{"formula": "Ti3S5Te", "sg": "P31m, No. 157", "case": "at the lattice parameters of Hf3S5Te", "xc": "PBEsol+DMFT", "largest lasting moment of a d shell in the paramagnet [μB]": 0.000, "largest instantaneous moment of a d shell [μB]": 1.430}